First-principles data

PbSr$_{3}$F$_{8}$ (C2/m, no. 12) by DFT-PBEsol => mean distance between the lead site and the 8 closest atoms 2.538 Å
Au3In2Pb (C2) by DFT-PBE => mean distance between the lead site and the 8 closest atoms 3.028 Å
Zr$_{2}$PbSi$_{3}$ (C2/m, no. 12) by DFT-PBE => mean distance between the lead site and the 8 closest atoms 2.980 Å